Task: estimate the rev-vdW-DF2 result for gaseous GaC8F3H15NO, the monomer of Ga2(C6H9F3NO)2(Me)4 (C6H9F3NO has SMILES CC(C)(C)N=C([O-])C(F)(F)F) (from the crystal with space group P21/c, 2 formula units per primitive cell, hypothetical packing copied from the Al analogue, an ordered model of a disordered crystal).
Answer: dipole moment 3.51 D

Q: What does ωB97M-V without VV10//ωB97X-D3(BJ) give for gaseous RhCl (name: rhodium monochloride)?
A: The dipole moment is 5.48 D.

Q: What does rev-vdW-DF2 give for gaseous TaCl5, the monomer of Ta2Cl10 (from the crystal with space group C2/m, 3 formula units per primitive cell)?
A: The dipole moment is 0.00 D and the lowest harmonic wavenumber is 61 cm-1.

Task: estimate the ωB97M-V without VV10//ωB97X-D3(BJ) result for gaseous ZnH(SMe) (name: hydrido(methanethiolato)zinc).
Answer: dipole moment 1.40 D

Q: What does ωB97M-V without VV10//ωB97X-D3(BJ) give for gaseous As(NH2) (name: amidoarsenic) (remark: a ground state's spin is unsure)?
A: The dipole moment is 1.34 D.

Q: What does ωB97X-D3(BJ) give for gaseous NbHBr4?
A: The dipole moment is 0.37 D.

Q: What does PBE0-D3(BJ) give for gaseous [Sn(OEt)2]2?
A: The dipole moment is 0.20 D, the HOMO energy is -6.64 eV, the calculated HOMO-LUMO gap is 5.24 eV, the zero-point energy is 736.1 kJ/mol, the standard entropy at 298 K is 655 J/(mol K) and the harmonic wavenumber of the strongest infrared band is 1091 cm-1.

Q: What does ωB97X-V give for gaseous Ru(cymene) (cymene: p-cymene)?
A: The dipole moment is 0.45 D.

Q: What does PBE0-D3(BJ) give for gaseous MgCp2(NMe3)?
A: The dipole moment is 4.65 D, the HOMO energy is -5.64 eV, the calculated HOMO-LUMO gap is 5.21 eV, the zero-point energy is 762.8 kJ/mol, the standard entropy at 298 K is 524 J/(mol K) and the harmonic wavenumber of the strongest infrared band is 783 cm-1.

Q: What does ωB97M-V without VV10//ωB97X-D3(BJ) give for gaseous W(SiMe3)F5 (name: pentafluoro(trimethylsilyl)tungsten)?
A: The dipole moment is 3.24 D.

Q: What does ωB97M-V without VV10//ωB97X-D3(BJ) give for gaseous Ru(NH2)3 (name: triamidoruthenium)?
A: The dipole moment is 0.02 D.

Task: estimate the ωB97M-V without VV10//ωB97X-D3(BJ) result for gaseous SiH2(OH)2 (name: dihydroxysilane).
Answer: dipole moment 0.96 D

Task: estimate the PBE0-D3(BJ) result for gaseous Rh(C5Me5)(cod) (cod: 1,5-cyclooctadiene).
Answer: dipole moment 1.31 D, HOMO energy -5.00 eV, calculated HOMO-LUMO gap 4.69 eV, zero-point energy 1064.4 kJ/mol, standard entropy at 298 K 607 J/(mol K) and harmonic wavenumber of the strongest infrared band 3000 cm-1

Q: What does PBE0-D3(BJ) give for gaseous BF3(PMe3)?
A: The dipole moment is 7.03 D, the HOMO energy is -8.00 eV, the calculated HOMO-LUMO gap is 7.44 eV, the zero-point energy is 332.1 kJ/mol, the standard entropy at 298 K is 417 J/(mol K) and the harmonic wavenumber of the strongest infrared band is 1184 cm-1.

Task: estimate the rev-vdW-DF2 result for gaseous Y(C8H17N2)3 (C8H17N2 has SMILES CC[N-]C(C)=NC(C)(C)C) (from the crystal with space group P21/c, 4 formula units per primitive cell, hypothetical packing copied from the Gd analogue).
Answer: dipole moment 0.46 D and mean Y-N bond length 2.372 Å

Task: estimate the ωB97X-D3(BJ) result for gaseous RuH(cymene)(NH2) (cymene: p-cymene).
Answer: dipole moment 2.94 D

Task: estimate the scalar-relativistic r2SCAN result for the Be–Zr pair (neutral atoms, isolated) (lowest electronic state found, positive when Zr carries the partial positive charge).
Answer: dipole moment (0.1 Å apart) 0.67 D, dipole moment (0.125 Å apart) -0.60 D, dipole moment (0.15 Å apart) -0.71 D, dipole moment (0.2 Å apart) -2.09 D, dipole moment (0.25 Å apart) 0.39 D and dipole moment (0.3 Å apart) 0.34 D

Task: estimate the rev-vdW-DF2 result for gaseous Ga2(C4H10N2O2)(Me)4 (C4H10N2O2 has SMILES CN([O-])CCN(C)[O-]) (from the crystal with space group Pbcn, 4 formula units per primitive cell).
Answer: dipole moment 3.91 D, mean Ga-O bond length 1.932 Å, mean Ga-C bond length 1.973 Å and mean Ga-N bond length 2.103 Å

Q: What does PBE0-D3(BJ) give for gaseous Ir(iPr-amd)3 (iPr-amd: N,N'-diisopropylacetamidinato)?
A: The dipole moment is 0.07 D, the HOMO energy is -4.49 eV, the calculated HOMO-LUMO gap is 4.27 eV, the zero-point energy is 1934.5 kJ/mol, the standard entropy at 298 K is 954 J/(mol K) and the harmonic wavenumber of the strongest infrared band is 1596 cm-1.

Q: What does ωB97M-V without VV10//ωB97X-D3(BJ) give for gaseous NbCl5(AsH3) (name: (arsine)pentachloroniobium)?
A: The dipole moment is 3.29 D.

Q: What does PBE0-D3(BJ) give for gaseous Ti(NH2)2(NMe2)2?
A: The dipole moment is 0.41 D, the HOMO energy is -6.05 eV, the calculated HOMO-LUMO gap is 5.61 eV, the zero-point energy is 558.6 kJ/mol, the standard entropy at 298 K is 506 J/(mol K) and the harmonic wavenumber of the strongest infrared band is 2970 cm-1.

Q: What does ωB97M-V without VV10//ωB97X-D3(BJ) give for gaseous MoMeF2 (name: difluoro(methyl)molybdenum)?
A: The dipole moment is 1.66 D.

Q: What does PBE0-D3(BJ) give for gaseous GeCl3(OH)?
A: The dipole moment is 1.37 D, the HOMO energy is -9.52 eV, the calculated HOMO-LUMO gap is 7.53 eV, the zero-point energy is 47.1 kJ/mol, the standard entropy at 298 K is 371 J/(mol K) and the harmonic wavenumber of the strongest infrared band is 3881 cm-1.

Q: What does rev-vdW-DF2 give for gaseous W2Cl8O2, the dimer of WOCl4 (from the crystal with space group I4, 1 formula unit per primitive cell)?
A: The dipole moment is 4.12 D and the lowest harmonic wavenumber is 6 cm-1.

Q: What does ωB97M-V without VV10//ωB97X-D3(BJ) give for gaseous Fe(C2H4)(CO)4 (name: tetracarbonyl(ethylene)iron)?
A: The dipole moment is 1.02 D.

Task: estimate the scalar-relativistic r2SCAN result for the N–La pair (neutral atoms, isolated) (lowest electronic state found, positive when La carries the partial positive charge).
Answer: dipole moment (0.2 Å apart) 2.86 D, dipole moment (0.25 Å apart) 5.33 D, dipole moment (0.3 Å apart) 4.55 D, dipole moment (0.35 Å apart) 3.33 D, dipole moment (0.4 Å apart) -0.10 D and dipole moment (0.45 Å apart) 0.87 D

Task: estimate the PBE0-D3(BJ) result for gaseous GeH3(SiH3).
Answer: dipole moment 0.09 D, HOMO energy -8.28 eV, calculated HOMO-LUMO gap 7.96 eV, zero-point energy 124.5 kJ/mol, standard entropy at 298 K 292 J/(mol K) and harmonic wavenumber of the strongest infrared band 784 cm-1

Task: estimate the scalar-relativistic r2SCAN result for the V–Br pair (neutral atoms, isolated) (lowest electronic state found, positive when Br carries the partial positive charge).
Answer: dipole moment (2 Å apart) -2.53 D

Q: What does scalar-relativistic r2SCAN give for an isolated pair of neutral Si and Au atoms (lowest electronic state found, positive if the Au end is positive)?
A: The dipole moment (0.25 Å apart) is -3.89 D, the dipole moment (0.3 Å apart) is -4.48 D, the dipole moment (0.35 Å apart) is -3.58 D, the dipole moment (0.4 Å apart) is -2.27 D, the dipole moment (0.45 Å apart) is -1.44 D and the dipole moment (0.5 Å apart) is -0.66 D.

Q: What does ωB97M-V without VV10//ωB97X-D3(BJ) give for gaseous Nb(vinyl)F4 (name: tetrafluoro(vinyl)niobium)?
A: The dipole moment is 2.07 D.

Q: What does ωB97X-D3(BJ) give for gaseous WHCp2(OH)?
A: The dipole moment is 2.23 D.

Task: estimate the ωB97M-V without VV10//ωB97X-D3(BJ) result for gaseous MoO2Cl2(NMe3) (name: dichlorodioxo(trimethylamine)molybdenum).
Answer: dipole moment 5.92 D